Computed values

rhombohedral BaTiO3 (R3m), Mg substituting for Ba, 1 in 9 by BEEF-vdW (remark: doubtful: it includes the strain energy of another functional's geometry) -> substitutional energy 2.71 eV
W3MoS4Se2Te2 (P3m1, trigonal), As-for-S substitution (site 4 of 4), 1 in 16 by SevenNet-0+D3(BJ) (machine-learned potential) -> substitutional energy 1.35 eV
ScNi2Al2 (P4/nmm), Ta substituting for Sc, 1 in 8 by MS-B86bl (remark: doubtful: it includes the strain energy of another functional's geometry) -> substitutional energy 1.63 eV
lanthanum aluminum nitride (La9Al3N2) (P-3m1, trigonal), Cd-for-Al substitution (site 2 of 2), 1 in 6 by MACE-MPA-0 (machine-learned potential) -> substitutional energy 0.21 eV
zeta′-Au5Sn, Re-for-Sn substitution, 1 in 4 by AM05 (remark: doubtful) -> substitutional energy 3.05 eV
enargite-type Cu3SbS4, I-for-S substitution (site 3 of 3), 1 in 16 by PET-MAD-S 1.6 (machine-learned potential) -> substitutional energy 0.75 eV
Ga8TeSe3S4 (P1, triclinic), Br-for-Se substitution (site 2 of 3), 1 in 6 by PET-OMat-S (machine-learned potential) (remark: doubtful: it includes the strain energy of another functional's geometry) -> substitutional energy 0.70 eV
La4Ag3Zn intermetallic (P4/mmm, tetragonal), Au-for-Zn substitution, 1 in 4 by HSE06 -> substitutional energy -0.76 eV